calcium hafnium platinum oxide Ca4HfPtO8 (P2/m, #10) by DFT-PBEsol => bulk elastic modulus 132 GPa